Calculated properties

interstitial H near the interface of Al2O3 on cation-terminated In0.5Ga0.5As(001), 0.4 Å into the amorphous Al2O3 from interface 1, the upper cation-terminated (001) face of In0.5Ga0.5As against Al2O3, bonded to 1 O at charge +1, bonded to 1 In at charge -1 by HISS (remark: one site in one model; one charge is only metastable; includes a wider rearrangement of the stack; the H stays a proton, with its electrons on the stack's own atoms; not converged with the cell's size; a charge may be bound only by the small cell; the same calculation in HSE06 missed its lab check) → 0/-1 CTL relative to the In0.5Ga0.5As VBM 0.94 eV